Computed values

RPBE//r2SCAN+rVV10 predicts that the etch step *AlF2 + *O + HF(g) + H2O(g) → *AlF2-F + *O-H + H2O(g) (HF splitting its H-F bond over AlF2 and O, with H2O as the proton's relay) on α-Al2O3(0001) fluorinated to 5.1 terminal F and 5.1 bridging F per nm² (in-plane cell area of 1.37 nm²) (remark: not checked against measurements; other bonds change too; the product isn't quite the equation's) has a reaction energy (from the separated reactants to the separated products) of 0.06 eV and a reaction energy (from the separated reactants to the adsorbed products, before desorption) of -0.49 eV.
r2SCAN on r2SCAN+rVV10 geometries gives a surface O atom (bonded to H and 2 Zr, and to Hf of the adsorbate; 0.2 Å above the adsorbate-free surface's top heavy atom) beside the adsorbed product of the step O-Hf(NMe2)3* + H2O → O-Hf(NMe2)2(OH)* + HNMe2 (earlier: Hf(NMe2)4 binds at O-H and loses NMe2 as HNMe2) on hydroxylated m-ZrO2(001) slab with 7.5 bridge-bonded OH per nm² of surface (adsorbate coverage of 0.93 per nm²) (remark: the product may have lower forms) a Bader charge of O (ground state) of -1.35 e and a Bader charge of O (with the core hole, counting its charge) of -0.87 e.
r2SCAN+rVV10 predicts that single Ca adatom on a free-standing pristine 1H-MoSe2 monolayer (transition-state structure for through-plane migration across the sheet) has a deformation energy of the sheet of 6.50 eV.
LC-ωPBE-D3(BJ)/SMD//B3LYP-D4 gives the aqueous cleavage of the Ge-Si bond of GeH2(OH)-SiH3 (a cluster model of SiGe) by acid hydrolysis with H3O⁺ (3 further explicit waters, etchant at 1 mol/L, an alternative to the lowest path found, associative path) (remark: this method missed its lab check; rough, as a constrained structure stands in for a saddle; probably too high, as the hydronium must stay beside the bond; ωB97M-V's barriers for Ge and SiGe are far above those from measured etch rates) a Gibbs energy barrier at 25 °C (largest rise from the reactants or any minimum reached first) of 212.5 kJ/mol.
HSE06 predicts that substitutional silver on the indium site in c-In2O3 (charge -1, spin 1/2, on the In site with 6 O at a mean 2.19 Å, about C2 symmetry, nucleus: In with 6 O at 2.15 to 2.19 Å, 3.75 Å from the atom with the most spin, mean of 2 alike) (remark: the isotropic part lacks core polarization) has a principal ¹¹⁵In hyperfine value (smallest in size) of -11.0 MHz, a principal ¹¹⁵In hyperfine value (middle in size) of -15.6 MHz and a principal ¹¹⁵In hyperfine value (largest in size) of -16.0 MHz.
RPBE//rev-vdW-DF2 predicts that the elementary step SiH2Cl2* → SiH2Cl* + Cl* on RuSi(110) (CsCl structure, Ru/Si termination) precovered with 7.2 Cl nm⁻² (A = 0.97 nm²) (remark: not checked against measurements; the layer rearranges into a higher form than its reference, and a lower one may exist) has a reaction energy (each species adsorbed separately) of 0.06 eV.
r2SCAN+rVV10 predicts that the reaction La-O-H* + SiH3(NiPr2) → La-O-SiH3* + HNiPr2 (next cycle's ligand exchange; following O-H* + LaCp3 → O-La(C5H5)2* + CpH and then O-La(C5H5)2* + H2O → O-La(C5H5)(OH)* + CpH and then O-La(C5H5)(OH)* + H2O → O-La(OH)2* + CpH; the grafted La is bonded to two O and two OH of the surface) on hydroxylated α-cristobalite SiO2(101) (single silanols, 4.9 OH/nm²) (simulation cell of area 1.63 nm²) (remark: this method missed its lab check on barriers; the reference surface relaxed to a lower form; the saddle may be that of another motion; the starting fragment isn't quite the equation's) has an activation barrier (from an intermediate) of 0.11 eV, a transition-state energy (relative to the separated reactants) of -1.04 eV, a reverse barrier (from the adsorbed products) of 0.26 eV and an overall barrier (largest rise from any state to a later one, desorption included) of 0.76 eV.
DD-r2SCAN predicts that substitutional titanium on the aluminum site in rhombohedral AlLaO3 (ground-state configuration in each charge state) (remark: rough, as the host's stress is far from linear; not checked against measurements) has a lowest principal value of the elastic dipole (positive if it expands the crystal) (charge +1, Fermi level at the valence band top) of 6.8 eV, a middle principal value of the elastic dipole (positive if it expands the crystal) (charge +1, Fermi level at the valence band top) of 7.5 eV and a highest principal value of the elastic dipole (positive if it expands the crystal) (charge +1, Fermi level at the valence band top) of 7.5 eV.
r2SCAN+rVV10//rev-vdW-DF2 gives solid Os(C7H10)(C6H6) (C7H10 has SMILES CC1=CCCC=C1) (molecular crystal, space group P212121, 4 formula units per primitive cell, hypothetical packing copied from the Ru analogue) (remark: the same calculation in rev-vdW-DF2 missed its lab check on differences between like compounds; melting and decomposition are ignored) a log10 of the vapor pressure in Pa (25 °C) of -1.9, a log10 of the vapor pressure in Pa (50 °C) of -0.6, a log10 of the vapor pressure in Pa (100 °C) of 1.6, a log10 of the vapor pressure in Pa (150 °C) of 3.3 and a sublimation temperature at a vapor pressure of 1 Torr of 386 K.
HSE06 on r2SCAN geometries predicts that a Zn atom (bonded to 4 O at 1.89 to 2.07 Å) in In-Ga-Zn oxide (amorphous, 1:3:6 metal atomic ratio) (undefected host, quenched structure no. 7) (remark: such values missed their lab check; a learned potential made the glass) has a quadrupole coupling C_Q of ⁶⁷Zn of 15.9 MHz.
RPBE//rev-vdW-DF2 gives the reaction SiH3CH3* → SiH2CH3* + H* on Si-terminated IrSi(011) (axes b < a < c) precovered with 7.6 Si per nm² (A = 1.57 nm²) (remark: not checked against measurements) a reaction energy (each species adsorbed separately) of -0.88 eV.
PBEsol gives vanadium (V, which isn't a vacancy) on Ta's site next to a vacancy of Ta in Ta in Im-3m (in the lowest form on its migration path) a local moment on the solute of 0.0 μB and a change in the total moment from the defect of 0.0 μB.
r2SCAN predicts that W grain boundary diffusion along the Σ9 (221)[1-10] symmetric tilt boundary in fcc Rh (remark: this method missed its lab check) has an energy of the substitutional W above the most stable state of W there of 0.00 eV, an energy of the pair of substitutional W and a vacancy on Rh sites above the most stable state of W there of 1.46 eV and an energy of the W interstitial or interstitialcy above the most stable state of W there of 2.08 eV.
HSE06 on r2SCAN geometries predicts that an H atom (neighbours In at 1.81 Å (which has 4 O), In at 1.94 Å (5 O); nearest O at 2.61 and 2.69 Å) at an O vacancy holding one H (charge +1; as H on metal; the missing O was bonded to 3 In; nearest metals In at 1.9 Å, In at 2.1 Å, In at 2.3 Å, In at 3.1 Å and Ga at 3.3 Å) in In-Ga-Zn oxide (amorphous, 2:1:1 metal atomic ratio) (remark: such values missed their lab check, which had only other elements; a learned potential made the glass) has a quadrupole coupling C_Q of ²H of 0.060 MHz and a field-gradient asymmetry η of 0.30.
r2SCAN+rVV10 gives the SnS-type PbSnSSe monolayer with an upper Sn–Se sublayer and a lower Pb–S sublayer (whole-layer polarization reversal at constant lattice, s the path length counting all atoms) (remark: not checked against measurements) an energy relative to the start at s = 0.05 Å of 0.8 meV per 4-atom cell, an energy relative to the start at s = 0.11 Å of 2.7 meV per 4-atom cell, an energy relative to the start at s = 0.17 Å of 4.2 meV per 4-atom cell, an energy relative to the start at s = 0.22 Å of 4.4 meV per 4-atom cell and an energy relative to the start at s = 0.24 Å of 4.4 meV per 4-atom cell.
r2SCAN on r2SCAN+rVV10 geometries predicts that the reaction Si-H + NH3 → Si-NH2 + H2 of one molecule with one Si-H bond in Si-rich a-SiN:H with 13 at.% H (Si52N56H16 model) (at one 1.48 Å bond picked as typical, with the attacked Si bonded to H at 1.48, N at 1.75, N at 1.77 and Si at 2.41 Å, and the leaving H to 1 Si) (remark: the same calculation in r2SCAN+rVV10 missed its lab check on reaction energies; the glass is a bond-switching model; other bonds change too) has a reaction energy (from the free gas and the empty glass, with the by-product removed to the gas, negative if favourable) of -0.20 eV.
rev-vdW-DF2 gives Al(CH3)2Cl adsorbed on Al-terminated θ-CuAl2(001) precovered with 3.8 (Cp) per nm² (A = 1.83 nm²) (remark: this method missed its lab check on clean surfaces; the surface itself rearranges; an adsorbed state may be short-lived; the search may have missed a lower arrangement of the layer; the clean surface's cell may differ in width; it binds differently on the clean surface) a change in adsorption energy from the clean surface (positive if weaker) of 0.44 eV.
RPBE//rev-vdW-DF2 predicts that the reaction SiH3CH3* → CH3* + SiH3* on Si-terminated PtSi(011) (axes b < a < c) precovered with 3.8 CH2CHCH2 per nm² (1.58 nm² cell) (remark: the barrier may be too high, as the path starts above the reactants' lowest state; the reactant is unbound in this method, so this means little) has an activation barrier from the adsorbed reactant of 2.45 eV.
r2SCAN with half a core hole predicts that an O atom (neighbours Ga at 1.79 Å (which has 4 O), Ga at 1.82 Å (4 O); 3.7 Å from the defect) at an O vacancy (charge +2; the missing O was bonded to 4 Ga; nearest metals Ga at 2.2 Å, Ga at 2.2 Å, Ga at 2.5 Å, Ga at 2.7 Å and Ga at 3.5 Å) in In-Ga-O in the amorphous phase (In:Ga at. ratio 1:5) (convolved with a 1 eV broadening function, energies calibrated on the observed peak of ZnO) (remark: such values missed their lab check; a learned potential made the glass) has an onset of the O K-edge absorption (where the cross-section reaches 0.25 Mb) of 531.79 eV, a centroid of the O K-edge absorption (over 528 to 548 eV) of 538.78 eV, a peak energy of the O K-edge absorption (1st of 3 peaks) of 535.3 eV, a peak energy of the O K-edge absorption (2nd of 3 peaks) of 538.9 eV and a peak energy of the O K-edge absorption (3rd of 3 peaks) of 546.3 eV.
r2SCAN+rVV10 predicts that P substituting for Si at the coincidence interface of tetragonal MoSi2(110) with two sheets of graphene (one solute atom per 0.71 nm², matched at 4:13 surface cells, rotated by 13.9°, graphene strained by 2.1% and 1.8%) (remark: not checked against measurements; an idealized interface, with no sites tried inside the graphene) has a free-surface segregation energy from a substitutional site in bulk MoSi2 (negative if bound) (solute on the MoSi2 fracture surface) of -0.36 eV.
PBEsol on HSE06 geometries predicts that S on C's site in C in Fd-3m (charge +1, spin 1/2, about C3v symmetry, nucleus: S with 4 C at 1.69 to 1.82 Å, part of the defect and with the most spin) (remark: the isotropic part lacks core polarization) has an isotropic ³³S hyperfine coupling a of 57.2 MHz and an axial ³³S hyperfine coupling b (A∥ = a + 2b) of 30.6 MHz.
HSE06 on r2SCAN geometries gives an In atom (bonded to 6 O; 2.66 Å from the defect) at interstitial H (charge +1; as a hydroxyl; nearest metals Zn at 2.6 Å, In at 2.6 Å, Ga at 2.6 Å, In at 2.7 Å and Zn at 2.8 Å) in amorphous InGaZnO4 (remark: such values missed their lab check, which had only other elements; a learned potential made the glass; includes a lasting rearrangement of the glass; the sign means little, as η is near 1) a quadrupole coupling C_Q of ¹¹⁵In of -128 MHz.
RPBE on rescaled r2SCAN geometries predicts that an added nitrogen atom in amorphous W2C (averaged over supercells, no ZPE correction) (remark: not checked against measurements; a most stable site has a host atom moved to another place, and a lower one may have been missed; the chain of hops may not join up in DFT; for H in metallic glasses such barriers are mostly above the measured ones; a learned potential made the glass) has an activation energy of diffusion of 2.53 eV.
RPBE + transition-state theory with a kT/h prefactor predicts that a threefold-coordinated Si atom bonded to one Ge, one O and one Si near the interface of SiO2 with Si0.5Ge0.5(001) pseudomorphically strained to Si (0.7 Å into the Si0.5Ge0.5 from interface 2, total charge 0, reaction: Si-H + H′2 → Si-H′ + HH′) (remark: one path at one site in one model; the reactants have a lower arrangement; the same calculation in HSE06 missed its lab check) has a log10 of the zero-point-corrected forward rate per second (at 125 °C) of -5.0 and a log10 of the zero-point-corrected forward rate per second (at 400 °C) of 2.5.